First-principles data

| crystal | space group | case | method | remark | result |
|---|---|---|---|---|---|
| process e⁻ + Mo(C₂H₄)(CO)₃ → Mo(CO)₃⁻ + C₂H₄ (DEA, gas phase) | - | - | PBE0-D3(BJ)//ωB97X-D3(BJ) | not checked against measurements | thermodynamic threshold (T = 0 K) 0.06 eV |
| gaseous TaCl5(C2H4) | - | name: pentachloro(ethylene)tantalum | ωB97X-D3(BJ) | - | shortest central atom–ligand distance d(Ta–Cl) 2.246 Å; maximum Ta–Cl distance (central atom to ligand) 2.314 Å; distance between the central Ta atom and a coordinating C atom 2.907 Å; smallest C2H4-Ta-Cl angle 79 degrees; largest C2H4-Ta-Cl angle 180 degrees; Cl-Ta-Cl bond angle (min.) 89 deg |
| a-InGaZnO (In:Ga:Zn = 4:2:3) | - | O atom (bonded to 1 In and 3 Zn; 3.93 Å from the defect) at interstitial H (charge -1; as a hydroxyl; nearest metals Ga at 2.2 Å, Zn at 2.2 Å, Ga at 2.5 Å, Zn at 2.6 Å and In at 3.1 Å) | DFT (r2SCAN) | such values missed their lab check; a learned potential made the glass; metals trap two of the electrons, and in HSE06 such forms are almost never as stable as charge +1; includes a lasting rearrangement of the glass | ¹⁷O NMR quadrupolar coupling parameter C_Q 2.51 MHz; EFG tensor asymmetry 0.81 |
| Mo | Im-3m | Ar migration by the interstitial mechanism | PBEsol + harmonic transition-state theory on rescaled r²SCAN geometries and vibrations | not checked against measurements; most of the impurity would be trapped at vacancies, so a measured diffusivity would be lower | common logarithm of the diffusion constant in m² s⁻¹ at 100 °C -9.3; common logarithm of the diffusion constant in m² s⁻¹ at 400 °C -8.3; common logarithm of the diffusion constant in m² s⁻¹ at 800 °C -7.9; effective activation energy of diffusivity, −kB d(ln D)/d(1/T), at 400 °C 0.16 eV; log₁₀ of the diffusivity prefactor in m²/s at 400 °C -7.2 |
| an isolated pair of neutral Sc and Y atoms | - | lowest electronic state found, head-on collision, by centre-of-mass energy | scalar-relativistic LDA | not checked against measurements | distance of closest approach at 1000 eV 0.564 Å; distance of closest approach at 3000 eV 0.3873 Å |
| SiO on the Si-terminated (111) surface of C54-phase TiSi₂ | - | - | rev-vdW-DF2 | - | ΔZPE_ads 0.04 eV; net charge of the adsorbed species by Bader analysis -0.92 e; change in work function due to adsorption of one adsorbate per 1.36 nm² 0.04 eV; highest harmonic wavenumber of the adsorbate 596 cm^-1 |
| *SiBrN(CH₃)₂ → *SiN(CH₃)₂ + *Br on t-WSi₂(112) (tetragonal phase, Si-terminated) | - | - | rev-vdW-DF2 | not checked against measurements | reaction energy relative to isolated adsorbed species, without coadsorbate interactions -0.16 eV |
| H/Si(100)-(2×1) at 1 ML coverage (one H on each dimerized Si) | - | band of the bend of SiH bonded to Ru and three Si (the lower in wavenumber of 2 such; one mode per cell) at the reacting site after the step Si-H* + RuCp2 → Si-Ru(C5H5)* + CpH, supercell cross-section 1.2 nm² | DFT (PBEsol) | not checked against measurements; the product may have lower forms; rough, from few k-points | per-cell infrared absorption intensity summed over x and y in the surface plane 84 km/mol |
| the gas-phase dissociative ionization e⁻ + In(NH3) → In + NH3⁺ + 2 e⁻ | - | - | PBE0-D3(BJ)//ωB97X-D3(BJ) | not checked against measurements | thermodynamic threshold (T = 0 K) 10.32 eV |
| amorphous InGaZnO₄ | - | O atom (bonded to 2 In and 1 Ga; 2.46 Å from the defect) at interstitial H (charge +1; as a hydroxyl; nearest metals Zn at 2.4 Å, Ga at 2.5 Å, In at 2.8 Å, In at 2.9 Å and Zn at 2.9 Å) | HSE06 on r²SCAN geometries | such values missed their lab check; a learned potential made the glass; includes a lasting rearrangement of the glass; the sign means little, as η is near 1 | ¹⁷O NMR quadrupolar coupling parameter C_Q -5.24 MHz |
| sinoite (disilicon dinitride oxide) | - | V_N center, charge +2, spin 1/2, about C1 symmetry, nucleus: Si with 1 O at 1.59 Å and 2 N at 1.68 to 1.69 Å, 3.09 Å from the atom with the most spin | PBEsol on HSE06 geometries | this charge is never the stable one; the isotropic part lacks core polarization | isotropic HFCC of ²⁹Si -148 MHz; silicon-29 dipolar hyperfine coupling constant (A∥ − A_iso)/2 -18.3 MHz |
| Y-substituted Pbca HfO₂ (6.25% of cation sites) carrying both compensating (1.56%) and uncompensated (1.56%) vacancies on the O sublattice | - | fully relaxed, single Hf₃₀Y₂O₆₂ SQS | HSE06 on r²SCAN+rVV10 geometries | not checked against measurements | calculated bandgap energy (counting any defect levels) 2.3 eV |
| a Si dangling bond (backed by three Si) near the interface of SiO2 on Si(001) | - | 0.7 Å into the Si from interface 2, total charge +1, reaction: Si-H + H in a bond of the channel → bare Si + H2 | HISS + transition-state theory with a kT/h prefactor | one path at one site in one model; an end point may not be fully relaxed; the same calculation in HSE06 missed its lab check | base-10 logarithm of the reverse rate constant (s⁻¹) including zero-point energy at 125 °C 8.7; base-10 logarithm of the reverse rate constant (s⁻¹) including zero-point energy at 400 °C 10.7 |
| H elimination from adsorbed cyclo[CH(SiH₂)CHCHCHCH] to adsorbed cyclo[CH(SiH)CHCHCHCH] plus adsorbed H on the Si-terminated NiSi₂(111) surface | - | - | harmonic transition-state theory on RPBE//rev-vdW-DF2 | the saddle has no imaginary mode on a rigid slab; the barrier may be too low, as DFT didn't follow the whole path | log10 k_fwd (s⁻¹) at 200 °C 2.8; log10 k_fwd (s⁻¹) at 300 °C 4.5; log10 k_fwd (s⁻¹) at 400 °C 5.7; log10 of the backward rate constant in site⁻¹ s⁻¹ at 300 °C and unit coverages 3.8 |
| one Fe adatom on free-standing monolayer 1H-MoS₂ with three vacant S columns around one ring | - | - | r²SCAN+rVV10 | this method missed its lab check | Eb at the lowest-energy site, relative to the free atom (positive = bound) 4.73 eV; energy at the top of the pass-through barrier, relative to the atom far from the sheet -3.25 eV; ΔE at the most stable site vs. bulk Fe 0.16 eV; energy of the penetration transition state referenced to bulk Fe 1.63 eV; energy at the global minimum site vs. adatom on the pristine sheet -2.65 eV; saddle-point energy for permeation through the sheet, relative to an adatom on the pristine sheet -1.18 eV |
| free-standing monolayer h-BN with a single B vacancy, at 2% biaxial tension | - | in a periodic sheet of 71 atoms | r²SCAN+rVV10 | - | energy of the highest occupied state referenced to the vacuum level -6.12 eV; ε_LUMO relative to E_vac -4.80 eV |
| *CH₃CH₂C → *CH₃CHC + *H over Pt(111) | - | - | rev-vdW-DF2 | not checked against measurements | reaction energy relative to isolated adsorbed species, without coadsorbate interactions 0.20 eV |
| S diffusion in bulk fcc Rh | - | - | DFT (r2SCAN) | this method missed its lab check | Arrhenius activation energy for diffusion, including any point-defect formation term 2.17 eV |
| clean Mo(110) compared with amorphous SiO₂ with an OH density of 4.1 nm⁻² | - | initial uptake of tricarbonyl(trimethylenemethane)ruthenium after the inhibitor acetic acid (100 Pa; a layer with a one-molecule gap in each cell wherever it stays), precursor partial pressure 10 Pa | transition-state theory on optB88-vdW//r²SCAN+rVV10 (no better than guessing on published processes) | r2SCAN+rVV10 missed its lab check on sticking probabilities; first steps on ideal surfaces, not a film's selectivity; one patch of a glass that a learned potential made; the reference surface relaxed to a lower form; the slab has a lower form; this approach missed its lab check on selectivity | log10 of the uptake rate ratio of Mo(110) to SiO₂ at 150 °C 4.2 |
| (101) face of alpha-cristobalite SiO₂ carrying 4.9 hydroxyls per square nanometre as single silanols | - | C atom (in C9H27N3Sn; bonded to H, 2 C and Sn) of reacted Sn(iPr)(NMe2)3 (turned into C9H27N3Sn (with H2 from the slab, on O)), adsorbate coverage of 0.61 per nm² | r²SCAN ΔSCF on r²SCAN+rVV10 geometries | its lab check passed, but had no case like this; other products may be lower | C 1s binding energy (referenced to the vacuum level of the adsorbate-free surface, calibrated to one measured line) 290.42 eV |
| aqueous [NbOF₃(OH)(H₂O)]⁻ ion | - | distorted octahedron, spin multiplicity 1 | B3LYP-D4/C-PCM with no outer waters | - | minimum bond length r_min(Nb–F) 1.965 Å; longest Nb–F bond distance 1.977 Å; Nb–oxo bond length 1.739 Å; Nb–OH bond length 1.962 Å; Nb–OH2 bond length 2.488 Å |
| MeSH adsorbed on fluorinated α-Al2O3(0001), with 15.3 bridging F per nm² | - | non-dissociative adsorption, θ = 0.73 nm⁻² | rev-vdW-DF2//r²SCAN+rVV10 | not checked against measurements | adsorption energy, negative when adsorption is favourable -0.20 eV |
| Al self-interstitial diffusion along the Σ5(210)[001] symmetric tilt grain boundary of CsCl-type NiAl | - | - | DFT (PBEsol) | not checked against measurements; a path might leave an antisite behind; may depend on the cell's width; the defect's lowest form includes an antisite, and might come apart | lowest activation energy for migration along the boundary minus that in the bulk 0.63 eV; migration barrier in the easiest direction minus the bulk's, plus the segregation energy -3.21 eV |
| bare TiN(100) versus amorphous Si3N4 with 4.3 NH2 and 4.3 NH per nm² | - | initial uptake of (benzene)(1,3-cyclohexadiene)ruthenium after the inhibitor acetylacetone (enol) (100 Pa; a full layer wherever it stays), precursor at 10 Pa | transition-state theory on r²SCAN+rVV10 (no better than guessing on published processes) | this method missed its lab check on sticking probabilities; first steps on ideal surfaces, not a film's selectivity; one patch of a glass that a learned potential made; the limits are for a further step that takes 1 s or no time; the slab has a lower form; this approach missed its lab check on selectivity; uptake on Si3N4 may be too low; uptake on TiN(100) may be too low | lower bound of log10 of the TiN(100)-to-Si₃N₄ uptake-rate ratio at 150 °C -46.8; lower bound of log10 of the TiN(100)-to-Si₃N₄ uptake-rate ratio at 250 °C -37.9; lower bound of log10 of the TiN(100)-to-Si₃N₄ uptake-rate ratio at 350 °C -31.8; log10 of the TiN(100)/Si₃N₄ uptake rate ratio, upper limit, at 150 °C -42.1; log10 of the TiN(100)/Si₃N₄ uptake rate ratio, upper limit, at 250 °C -31.4; log10 of the TiN(100)/Si₃N₄ uptake rate ratio, upper limit, at 350 °C -24.2 |